Computed values

amorphous hydrogenated silicon carbonitride (a-SiCN:H) containing 39 at.% hydrogen (Si36N22C28H54 model), reaction Si-H + H2S → Si-SH + H2 of one molecule with one Si-H bond, at one 1.5 Å bond picked for a low transition state, with the attacked Si bonded to 2 H, 1 N and 1 C, and the leaving H to 1 Si, with the molecule beside it, before it reacts / r2SCAN+rVV10 (remark: the glass is a bond-switching model) / internuclear distance r between the attacked silicon and the leaving hydrogen 1.50 Å / internuclear distance r between the attacked silicon and the sulfur of the attacking molecule 4.47 Å / d(S_molecule–H_transferred) 1.34 Å / leaving-H to transferred-H distance 3.94 Å
hydrogenated amorphous silicon nitride (a-SiN:H, 20 at.% H, Si44N62H26 supercell), reaction Si-H + H2O → Si-OH + H2 of one molecule with one Si-H bond, at one 1.48 Å bond picked for a low product, with the attacked Si bonded to 1 H and 3 N, and the leaving H to 1 Si, with the molecule beside it, before it reacts / r2SCAN+rVV10 (remark: the glass is a bond-switching model) / internuclear distance r between the attacked silicon and the leaving hydrogen 1.48 Å / internuclear distance r between the attacked silicon and the oxygen of the attacking molecule 3.72 Å / d(O_molecule–H_transferred) 0.97 Å / leaving-H to transferred-H distance 2.69 Å